DFT results

With HSE06, we obtain for La on Al's site next to Y on Al's site in alpha-Al2O3 (R-3c) (charge +2, spin 1, about C1 symmetry, nucleus: Y with 9 O at 2.03 to 2.83 Å, part of the defect, 6.12 Å from the atom with the most spin) (remark: the isotropic part lacks core polarization) an isotropic hyperfine constant a of yttrium-89 of 3.19 MHz and an axial component b of the ⁸⁹Y hyperfine tensor (where A∥ = a + 2b) of -0.18 MHz.

With DD-PBE0 on HSE06 geometries, we obtain for the Bi_Y defect in cubic yttria (Ia-3) (charge +1, spin 1/2, on the Y site with 6 O at a mean 2.28 Å, about S6 symmetry, nucleus: Y with 6 O at 2.22 to 2.37 Å, 3.55 Å from the atom with the most spin, mean of 6 alike) (remark: this charge is never the stable one; the isotropic part lacks core polarization) an isotropic hyperfine constant a of yttrium-89 of 0.63 MHz and an axial component b of the ⁸⁹Y hyperfine tensor (where A∥ = a + 2b) of -0.10 MHz.